Within PBEsol ΔSCF on r²SCAN+rVV10 geometries, a C atom (bonded to H and 2 C, and to 2 Mo of the surface; one of 2 alike) of intact adsorbed Mo(C6H6)2 on bare (110)-oriented molybdenum surface (0.89 nm⁻² coverage) (remark: not checked against measurements; partly dissociated, with a bond stretched by over 18%; at best metastable, as a reacted form is lower) is found to have a core-level C 1s binding-energy shift (relative to C bonded to H, 2 C and Mo in gaseous Mo(C6H6)2, after adding the adsorbate-free surface's work function) of -0.97 eV.

Within HISS, the Nᵢ–Hᵢ center in baddeleyite-type HfO₂ (spin magnetic moments of 0 and 1 μB in charge states 0 and -1, respectively) (remark: one charge is never the lowest (negative U)) is found to have a mass-weighted displacement ΔQ between the charge states (0/-1) of 4.03 amu^½ Å and a largest displacement of an atom between the charge states (0/-1) of 0.48 Å.

La,Ti-codoped polar orthorhombic (Pca2_1) Hf₀.₅Zr₀.₅O₂ with La on 6.25% and Ti on 3.12% of the cation sites and compensating vacancies on 1.56% of the O sites (unstressed, one Zr₁₅Hf₁₄La₂TiO₆₃ special quasi-random structure, single-domain, long axis labelled 1, positive 3 along the polarization relative to the fluorite parent phase) was studied in DFT-LDA (remark: not checked against measurements), where its piezoelectric constant e33 equals -1.66 C/m², its piezoelectric constant e31 equals -1.09 C/m², its piezoelectric constant e32 equals -1.55 C/m², its piezoelectric constant e15 equals -0.17 C/m² and its piezoelectric constant e24 equals 0.78 C/m².

electron-impact dissociative attachment of GeCl₃(NH₂) gas forming GeCl₂(NH₂) and Cl⁻ was studied in ωB97M-V//ωB97X-D3(BJ) (remark: not checked against measurements), where its thermochemical threshold energy at 0 K equals 0.27 eV.

A Zn dopant on a B site in c-boron nitride (defects of charge -1, ignoring scattering from mobile carriers) was studied in r²SCAN + T-matrix and Boltzmann transport (remark: this method missed its lab check on dopants that give free carriers; the defect's scattering is probably a little low), where its lattice thermal conductivity at 300 K (1e17 defects/cm³) equals 811 W/(m K), its lattice thermal conductivity at 300 K (1e18 defects/cm³) equals 784 W/(m K), its lattice thermal conductivity at 300 K (1e19 defects/cm³) equals 655 W/(m K), its lattice thermal conductivity at 300 K (1e20 defects/cm³) equals 346 W/(m K) and its lattice thermal conductivity at 300 K (1e21 defects/cm³) equals 108 W/(m K).

an isolated pair of neutral S and Ga atoms (lowest electronic state found, positive if the Ga end is positive) was studied in scalar-relativistic r²SCAN, where its dipole moment (0.5 Å apart) equals -2.01 D, its dipole moment (0.6 Å apart) equals -3.08 D, its dipole moment (0.7 Å apart) equals 0.29 D, its dipole moment (0.8 Å apart) equals -0.10 D, its dipole moment (0.9 Å apart) equals -0.19 D and its dipole moment (1 Å apart) equals -0.15 D.

Within r²SCAN+rVV10, brookite-phase TiO₂ with 4 of the Ti sites in 8 formula units occupied by Ce (single SQS, zero stress, space group P1) (remark: not checked against measurements; the brookite cell is partly reconstructed; the brookite cell's phonons weren't tested) is found to have a mean bond length of Ce of 2.251 Å, an effective coordination number of Ce of 6, a mean bond length of Ti of 1.932 Å and an effective coordination number of Ti of 5.2.

Ga_Sc at the (111) CTB in ScAl₃ (space group Pm3̄m) (twin and matrix are mirror images) was studied in PBEsol on rescaled r²SCAN geometries (VASP) (remark: not checked against measurements), where its segregation energy (on the site nearest the fault plane, negative if bound) equals -0.110 eV and its segregation energy (on the lowest site near the fault, negative if bound) equals -0.183 eV.

Within HSE06 (partly with r²SCAN force constants) + T-matrix and Boltzmann transport, Fe(Al) in α-Al₂O₃ (1 × 10^20 defects per cm^3, each with charge +2 and 3 unpaired electrons, no phonon scattering by free carriers) (remark: the same calculation in r2SCAN missed its lab check on dopants that give free carriers; the defect's scattering is probably a little low; leaves out scattering by the defect's spin or reorientation) is found to have a mean phonon-defect scattering rate (2 THz) of 0.46 ns⁻¹, a mean phonon-defect scattering rate (3 THz) of 2.7 ns⁻¹, a mean phonon-defect scattering rate (4 THz) of 11 ns⁻¹, a mean phonon-defect scattering rate (6 THz) of 110 ns⁻¹, a mean phonon-defect scattering rate (8 THz) of 120 ns⁻¹ and a mean phonon-defect scattering rate (12 THz) of 140 ns⁻¹.

Within GGA-PBEsol, B2 AlSc (remark: not checked against measurements) is found to have a Fermi surface area summed over both spins of 15.4 Å⁻², a mean Fermi velocity of 4.97 ×10⁵ m/s and a density of states at the Fermi level of 0.379 states/(eV atom).

An O atom (bonded to 2 In and 1 Ga; 3.80 Å from the defect) at an O vacancy (charge 0; the missing O was bonded to 3 In and 1 Zn; nearest metals In at 1.7 Å, In at 2.1 Å, Zn at 2.4 Å, In at 2.7 Å and Zn at 3.1 Å) in amorphous multicomponent oxide with In, Ga and Zn cations in a mole ratio of 4:2:3 was studied in LAK on r²SCAN geometries (remark: such values missed their lab check; a learned potential made the glass; it may ionize in a larger cell), where its quadrupole coupling C_Q of ¹⁷O equals 4.77 MHz.

Within r²SCAN, an O atom (bonded to 2 In and 1 Ga at 1.81 to 2.23 Å) in InGaZnO₄ in a low-density amorphous state at 5.53 g/cm³ (non-defective cell, melt-quench realization 5) (remark: such values missed their lab check; a learned potential made the glass) is found to have a quadrupole coupling C_Q of ¹⁷O of 5.39 MHz and a field-gradient asymmetry η of 0.49.

A full inhibitor layer of bis(dimethylamino)dimethylsilane (bound by SiMe2(NMe2)2 → SiC6H17N2* + ½ H2) on Cu (111), bare (1.48 nm² surface unit cell, packing density 2.0 molecules/nm²) was studied in rev-vdW-DF2//r²SCAN+rVV10 (remark: r2SCAN+rVV10 missed its lab check on layers' densities and losses; the full layer is unfavourable at 200 °C and 100 Pa; this layer may not form), where its mean reaction energy per molecule equals 0.18 eV and its reaction energy of putting back the most weakly held molecule equals 0.12 eV.

Within HSE06 (relaxed in HSE06), one Cl atom replacing one O atom in amorphous In-Ga-Zn oxide (In:Ga:Zn atomic ratio 5:1:3) (O position, pre-defect bond distances (Å): 1.99 (Zn), 2.08 (In), 2.12 (Zn), 2.19 (In), EC − EF = 0, ref. ½Cl₂ and ½O₂) (remark: a learned potential made the glass; not checked against measurements; one site in one model; may include the glass's own relaxation; includes a lasting rearrangement of the glass) is found to have a formation energy (charge -1) of 3.56 eV.

Within DD-r²SCAN, V(Zn) in wurtzite ZnO (spin magnetic moments of 1 and 0 μB in charge states -1 and -2, respectively) (remark: such values missed their lab check) is found to have an emission width at 0 K (electron capture at charge -1) of 0.47 eV.

the fourth transition state in the aqueous cleavage of the Sn-O bond of Sn(CH3)(OH)2-OSn(OH)2CH3 (a cluster model of a tin-oxo resist) by oxalic acid (3 further explicit waters, etchant at 1 mol/L, a path on which the metal first binds the new group; at this point: Sn-O breaks) was studied in ωB97M-V/SMD//B3LYP-D4, where its Sn-O Wiberg bond order (bond to the leaving group) equals 0.05, its intrinsic atomic orbital charge on the central Sn equals 1.82 e and its intrinsic atomic orbital charge on the leaving O equals -0.93 e.

Within transition-state theory on optB88-vdW//r²SCAN+rVV10 (no better than guessing on published processes), the initial uptake of tricarbonyl(trimethylenemethane)ruthenium after the inhibitor 1,2,4-triazole (100 Pa; a full layer wherever it stays) on bare TiN(100) versus amorphous SiO2 with 4.1 OH per nm² (precursor at 10 Pa) (remark: r2SCAN+rVV10 missed its lab check on sticking probabilities; first steps on ideal surfaces, not a film's selectivity; one patch of a glass that a learned potential made; the reference surface relaxed to a lower form; the slab has a lower form; this approach missed its lab check on selectivity; uptake on TiN(100) may be too low) is found to have a log10 of the uptake rate on TiN(100) over that on SiO2 (150 °C) of -6.9.

Within r²SCAN, vacancy-compensated Hf-doped rocksalt Al₀.₇₅Sc₀.₂₅N (Hf on 18.8% and vacancies on 6.25% of all cation sites) (0 GPa, Al₂₄Sc₁₂Hf₉N₄₈ quasirandom supercell, single configuration) (remark: not checked against measurements) is found to have a lattice constant a of 4.300 Å.

Within ωB97M-V/SMD//B3LYP-D4, the second intermediate in the aqueous cleavage of the Si-O bond of Si(OH)3-OGa(OH)2(H2O) (a cluster model of a silicate of Ga) by HF (3 further explicit waters, etchant at 1 mol/L, associative path; at this point: adduct) is found to have a Si-O Wiberg bond order (bond to the leaving group) of 0.45, an intrinsic atomic orbital charge on the central Si of 1.93 e, an intrinsic atomic orbital charge on the leaving O of -0.84 e and a Si-F Wiberg bond order (new bond) of 0.50.

the gas-phase dissociation 1-C4F8⁻ → C2F5 + C2F3⁻ (parent molecule: octafluoro-1-butene) was studied in ωB97M-V//ωB97X-D3(BJ) (remark: not checked against measurements), where its dissociation energy at 0 K equals 2.60 eV.

Within PBEsol on r²SCAN geometries, W diffusion via vacancies in AlTi₂N (space group P6₃/mmc) (substitutional on the Al site, paired with V_Al) (remark: the same calculation in r2SCAN missed its lab check; diffusion in real samples may be far faster) is found to have an activation energy of diffusion with equilibrium vacancies (against bulk Al) of 4.19 eV.

Si–O bond cleavage in the silicon oxynitride cluster model Si(NHSiH₃)₂(OH)-OSiH₃ by HF₂⁻ in aqueous solution (1 M etchant, 3 more waters treated explicitly, associative channel) was studied in ωB97M-V/SMD//B3LYP-D4 (remark: this method missed its lab check), where its gas-phase electronic part of the Gibbs energy barrier at 25 °C equals -110.7 kJ/mol, its continuum solvation part of the Gibbs energy barrier at 25 °C equals 78.9 kJ/mol, its zero-point part of the Gibbs energy barrier at 25 °C equals 14.1 kJ/mol, its thermal enthalpy part of the Gibbs energy barrier at 25 °C equals -4.9 kJ/mol and its entropic (-TΔS) part of the Gibbs energy barrier at 25 °C equals 68.2 kJ/mol.

Within r²SCAN on HSE06 geometries, Nᵢ in w-AlN (charge 0, spin 1/2, about Cs symmetry, nucleus: Al with 4 N at 1.84 to 1.88 Å, 2.56 Å from the atom with the most spin, mean of 2 alike) (remark: the isotropic part lacks core polarization) is found to have an isotropic ²⁷Al hyperfine coupling a of 60.8 MHz and an axial ²⁷Al hyperfine coupling b (A∥ = a + 2b) of 7.18 MHz.

An N atom (in H7NSi3; bonded to 3 Si, and to Ti of the surface) of reacted trisilylamine (split into H8NSi3 (on Si and Ti) and H (on Si and Ti)) on bare C54-TiSi2(001) (coverage 0.64 per nm²) was studied in r²SCAN on r²SCAN+rVV10 geometries (remark: the thin slab distorts; the surface is metastable, as it has a lower form; other products may be lower), where its Bader charge of N (ground state) equals -2.26 e, its Bader charge of N (with the core hole, counting its charge) equals -1.76 e and its adsorbate's gain of Bader electrons with the core hole (which overstates the charge transfer) equals 0.87.